Formula; Space group; Functional; Result
Mg8RuPt2; Immm; r2SCAN; "plasma frequency 4.52 eV; rms Fermi velocity 5.83 ×10⁵ m/s; resistivity times mean free path 15.2 ×10⁻¹⁶ Ω m²; lowest plasma frequency 3.38 eV; highest plasma frequency 5.17 eV; resistivity times mean free path along best axis 11.5 ×10⁻¹⁶ Ω m²"
CoRhPd4; C2/m; r2SCAN; "plasma frequency 4.92 eV; rms Fermi velocity 3.90 ×10⁵ m/s; resistivity times mean free path 10.6 ×10⁻¹⁶ Ω m²; lowest plasma frequency 4.37 eV; highest plasma frequency 5.78 eV; resistivity times mean free path along best axis 6.99 ×10⁻¹⁶ Ω m²"
Fe3Co; P4/nmm; r2SCAN; "plasma frequency 6.21 eV; rms Fermi velocity 6.26 ×10⁵ m/s; resistivity times mean free path 10.3 ×10⁻¹⁶ Ω m²; lowest plasma frequency 6.14 eV; highest plasma frequency 6.24 eV; resistivity times mean free path along best axis 9.54 ×10⁻¹⁶ Ω m²"
Sr2Pd5Ge4; Cmce; r2SCAN; "plasma frequency 2.65 eV; rms Fermi velocity 3.72 ×10⁵ m/s; resistivity times mean free path 27.7 ×10⁻¹⁶ Ω m²; lowest plasma frequency 2.11 eV; highest plasma frequency 3.28 eV; resistivity times mean free path along best axis 19.0 ×10⁻¹⁶ Ω m²"
La3Ir2Pd2Si4; Immm; r2SCAN; "plasma frequency 2.79 eV; rms Fermi velocity 3.05 ×10⁵ m/s; resistivity times mean free path 22.1 ×10⁻¹⁶ Ω m²; lowest plasma frequency 2.50 eV; highest plasma frequency 3.25 eV; resistivity times mean free path along best axis 15.4 ×10⁻¹⁶ Ω m²"
Ta6Cu8Be15; Fm-3m; r2SCAN; "plasma frequency 1.33 eV; rms Fermi velocity 2.23 ×10⁵ m/s; resistivity times mean free path 71.0 ×10⁻¹⁶ Ω m²"
YbZn2Sb2; P-3m1; r2SCAN+rVV10; "plasma frequency 1.85 eV; rms Fermi velocity 3.93 ×10⁵ m/s; resistivity times mean free path 66.2 ×10⁻¹⁶ Ω m²; lowest plasma frequency 1.20 eV; highest plasma frequency 2.10 eV; resistivity times mean free path along best axis 55.9 ×10⁻¹⁶ Ω m²"
Mg4IrSn; P-1; r2SCAN; "plasma frequency 2.41 eV; rms Fermi velocity 3.86 ×10⁵ m/s; resistivity times mean free path 36.4 ×10⁻¹⁶ Ω m²; lowest plasma frequency 2.03 eV; highest plasma frequency 2.80 eV; resistivity times mean free path along best axis 28.9 ×10⁻¹⁶ Ω m²"
V2Rh3Ir3; P-6m2; r2SCAN; "plasma frequency 4.80 eV; rms Fermi velocity 5.23 ×10⁵ m/s; resistivity times mean free path 11.6 ×10⁻¹⁶ Ω m²; lowest plasma frequency 4.53 eV; highest plasma frequency 5.32 eV; resistivity times mean free path along best axis 9.45 ×10⁻¹⁶ Ω m²"
BaCaPt2Sn2; P-3m1; r2SCAN; "plasma frequency 4.25 eV; rms Fermi velocity 4.94 ×10⁵ m/s; resistivity times mean free path 15.6 ×10⁻¹⁶ Ω m²; lowest plasma frequency 1.65 eV; highest plasma frequency 5.07 eV; resistivity times mean free path along best axis 11.3 ×10⁻¹⁶ Ω m²"
CaIr2Ga2; I4/mmm; r2SCAN; "plasma frequency 4.74 eV; rms Fermi velocity 7.25 ×10⁵ m/s; resistivity times mean free path 16.2 ×10⁻¹⁶ Ω m²; lowest plasma frequency 4.41 eV; highest plasma frequency 5.34 eV; resistivity times mean free path along best axis 12.6 ×10⁻¹⁶ Ω m²"
Sr3Au9Ge2; Pnnm; r2SCAN; "plasma frequency 3.23 eV; rms Fermi velocity 4.80 ×10⁵ m/s; resistivity times mean free path 24.7 ×10⁻¹⁶ Ω m²; lowest plasma frequency 2.75 eV; highest plasma frequency 3.97 eV; resistivity times mean free path along best axis 17.3 ×10⁻¹⁶ Ω m²"
h-zirconium ruthenium phosphide; -; r2SCAN; "plasma frequency 2.91 eV; rms Fermi velocity 2.42 ×10⁵ m/s; resistivity times mean free path 15.7 ×10⁻¹⁶ Ω m²; lowest plasma frequency 1.95 eV; highest plasma frequency 4.22 eV; resistivity times mean free path along best axis 7.65 ×10⁻¹⁶ Ω m²"
SrCaPdAu; Amm2; r2SCAN; "plasma frequency 3.95 eV; rms Fermi velocity 6.17 ×10⁵ m/s; resistivity times mean free path 21.2 ×10⁻¹⁶ Ω m²; lowest plasma frequency 3.33 eV; highest plasma frequency 4.49 eV; resistivity times mean free path along best axis 17.6 ×10⁻¹⁶ Ω m²"
La2Au4Al3Si; P-4m2; r2SCAN; "plasma frequency 4.77 eV; rms Fermi velocity 5.91 ×10⁵ m/s; resistivity times mean free path 13.8 ×10⁻¹⁶ Ω m²; lowest plasma frequency 3.33 eV; highest plasma frequency 5.35 eV; resistivity times mean free path along best axis 11.3 ×10⁻¹⁶ Ω m²"
La3NiAg; C2/m; r2SCAN; "plasma frequency 2.21 eV; rms Fermi velocity 2.24 ×10⁵ m/s; resistivity times mean free path 24.4 ×10⁻¹⁶ Ω m²; lowest plasma frequency 1.94 eV; highest plasma frequency 2.61 eV; resistivity times mean free path along best axis 18.1 ×10⁻¹⁶ Ω m²"